Calculated properties

Within ωB97M-V//ωB97X-D3(BJ), the gas-phase dissociative electron attachment e⁻ + HfCl3(acac) → HfCl2(acac) + Cl⁻ (acac: acetylacetonato) (remark: not checked against measurements) is found to have a thermochemical threshold energy at 0 K of 0.83 eV. Within PBE0-D3(BJ)//ωB97X-D3(BJ), the gas-phase dissociative ionization e⁻ + In(CH2Ph)Cl2 → InCl2 + CH2Ph⁺ + 2 e⁻ (remark: not checked against measurements) is found to have a thermochemical threshold energy at 0 K of 9.32 eV. Within HISS + transition-state theory with r2SCAN prefactors, interstitial H in amorphous InGaZnO4 of low density (4.75 g/cm³) (mean over samples) (remark: a learned potential made the glass; the activation energy is too high, to judge by measurements) is found to have a log10 of the defect's diffusivity in cm²/s (at 100 °C, Fermi level at the conduction band minimum, with trapping at charge -1) of -24.0, a log10 of the defect's diffusivity in cm²/s (at 200 °C, Fermi level at the conduction band minimum, with trapping at charge -1) of -19.3, a log10 of the defect's diffusivity in cm²/s (at 300 °C, Fermi level at the conduction band minimum, with trapping at charge -1) of -16.2 and a log10 of the defect's diffusivity in cm²/s (at 400 °C, Fermi level at the conduction band minimum, with trapping at charge -1) of -14.1. gaseous CF2I⁻ (singlet, anion of: difluoroiodomethyl radical) was studied in ωB97X-D3(BJ), where its zero-point energy equals 0.205 eV. Within HISS, Ga_Si–C_i in Si (total magnetic moment 1 μB for q = 0 and 0 μB for q = -1, metastable configuration at q = -1) is found to have a mass-weighted displacement ΔQ between the charge states (0/-1) of 0.81 amu^½ Å and a largest displacement of an atom between the charge states (0/-1) of 0.05 Å. Within RPBE ΔSCF on r2SCAN+rVV10 geometries, a Ru atom (in C5H5Ru; bonded to 5 C, and to O and Ru of the surface) of the adsorbed product of the step RuCp2 → Ru(C5H5)* + C5H5* on Ru(0001) surface with a 1/4 ML p(2×2) oxygen adlayer in hcp hollow sites (θ = 0.99 nm⁻²) (remark: not checked against measurements; the product may have lower forms; less sure for a transition metal in a compound) is found to have a core-level Ru 3d5/2 binding-energy shift (relative to Ru bonded to 10 C in gaseous RuCp2, after adding the adsorbate-free surface's work function) of -0.94 eV. Ga-substituted anatase TiO2 with 2 Ga on the Ti sublattice and 1 vacancy on the O sublattice per 12 f.u. (lowest-energy configuration found, relaxed to zero stress, space group C2/m, parent anatase axes with a ≤ b) was studied in PBEsol on r2SCAN+rVV10 geometries (remark: not checked against measurements), where its mean Born effective charge of O along a equals -2.99 e, its mean Born effective charge of O along b equals -2.77 e and its mean Born effective charge of O along c equals -2.72 e. the SiCl2F2_ads → SiCl2F_ads + F_ads step on the Ru/Si-terminated surface of CsCl-type RuSi(110) was studied in RPBE//rev-vdW-DF2 (remark: DFT didn't follow the whole path), where its energy of the transition state relative to the gas-phase reactant equals 1.48 eV. Within scalar-relativistic LDA, an isolated system of one neutral beryllium atom and one neutral selenium atom (lowest state found, impact parameter b = 0, vs. E_cm) (remark: not checked against measurements) is found to have a distance of closest approach (at 1000 eV) of 0.3182 Å and a distance of closest approach (at 3000 eV) of 0.1902 Å. the gas-phase dissociative electron attachment e⁻ + Hf(GeH3)Cl3 → HfCl3⁻ + GeH3 was studied in B2GP-PLYP-D3(BJ)//ωB97X-D3(BJ) (remark: not checked against measurements), where its thermochemical threshold energy at 0 K equals 1.44 eV. Within HSE06 hybrid DFT, Hf_Si–V_O in α-quartz SiO2 (charge +1, spin 1/2, about C1 symmetry, nucleus: O with 1 Si at 1.62 Å and 1 Hf at 1.88 Å, 4.02 Å from the atom with the most spin) (remark: this charge is never the stable one) is found to have a principal ¹⁷O hyperfine value (smallest in size) of -2.65 MHz, a principal ¹⁷O hyperfine value (middle in size) of -3.24 MHz, a principal ¹⁷O hyperfine value (largest in size) of -4.43 MHz and a core-polarization part of the isotropic ¹⁷O hyperfine coupling of -0.39 MHz. Within DFT-LDA, Gd- and F-doped o-HfO2 (Pca2₁), Gd on 6.25% of cation sites and F on 3.12% of anion sites (mechanically free, single Hf30Gd2O62F2 SQS, monodomain, long axis as 1, polarization as 3, sign of P taken from the fluorite reference) (remark: not checked against measurements) is found to have an elastic constant C11 of 406 GPa, an elastic constant C22 of 406 GPa, an elastic constant C33 of 394 GPa, an elastic constant C23 of 141 GPa, an elastic constant C13 of 133 GPa and an elastic constant C12 of 168 GPa. Within LAK ΔSCF on r2SCAN geometries, a Ga atom (neighbours O at 1.82, 1.82 and 1.91 Å; H at 1.54 Å; nearest metal In at 3.01 Å; 1.54 Å from the defect) at interstitial H (charge -1; as H on metal; nearest metals Ga at 1.5 Å, Ga at 2.5 Å, In at 2.6 Å, In at 3.0 Å and In at 3.1 Å) in amorphous indium gallium zinc oxide with an atomic ratio of In:Ga:Zn = 2:2:1 (remark: not checked against measurements; a learned potential made the glass; usually not the lowest form at this charge; includes a lasting rearrangement of the glass; without the cell's charged background, about 0.2 eV higher per unit of positive charge) is found to have a core-level Ga 2p binding-energy shift (relative to its element's mean in the defect-free film) of -0.10 eV. N_C in cubic diamond (C) (+1 charge state, excluding phonon scattering by free carriers) was studied in r2SCAN + T-matrix and Boltzmann transport (remark: this method missed its lab check on dopants that give free carriers), where its lattice thermal conductivity at 300 K (1e17 defects/cm³) equals 2340 W/(m K), its lattice thermal conductivity at 300 K (1e18 defects/cm³) equals 2330 W/(m K), its lattice thermal conductivity at 300 K (1e19 defects/cm³) equals 2250 W/(m K), its lattice thermal conductivity at 300 K (1e20 defects/cm³) equals 1820 W/(m K) and its lattice thermal conductivity at 300 K (1e21 defects/cm³) equals 1130 W/(m K). Within HSE06 on r2SCAN+rVV10 geometries, a polar o-phase (Pca21) ZrO2 (010) film with 4 layers of metal ions and vacuum on both sides (c as the polar axis, lateral cell dimensions optimized, areas of the unrelaxed slab, no adsorbates) (remark: not checked against measurements; the k-mesh can miss a band edge) is found to have an electron affinity (from the bulk band edge, mean of both faces) of 3.06 eV. Within HSE06 (relaxed in HSE06), oxygen interstitial defect in amorphous In-Ga-Zn oxide of metal composition In:Ga:Zn = 2:1:1 (at a site where it rests at charge 0 as a peroxide ion, with O bonded to Zn at 2.09 Å, Zn at 2.13 Å, In at 2.36 Å, and O bonded to Ga at 1.95 Å, Zn at 2.08 Å, In at 2.36 Å) (remark: a learned potential made the glass; not checked against measurements, and a related check on crystals missed; the RPA puts such levels lower in energy; one site in one model; includes a lasting rearrangement of the glass) is found to have a transition level below conduction band (0/-2) of 1.02 eV.